Simulation summary

Formula	Symmetry	Case	Functional	Result	measured
HgZn3S3Se	R3m	-	DFT-PBEsol	calculated band gap 0.98 eV	-
ideal β-cristobalite gallium phosphate	-	-	MS-B86bl	formation energy -2.01 eV/atom	GaPO4 (trigonal, P3121): formation enthalpy -1413 kJ/mol, or -2.441 eV/atom
monoclinic Co-Ni-Al compound Co2NiAl3	C2/m, no. 12	(001) plane strained biaxially by -4.5%	BEEF-vdW	volume 11.7 Å³/atom	-
orthorhombic Mg-Co-Cu compound Mg3Co2Cu	Cmmm, no. 65	-	DFT (r2SCAN)	formation energy 0.24 eV/atom	-